PBE+U gives F10 Gd3 Rb1 (Fm-3m, #225) a formation energy of -4.24 eV/atom.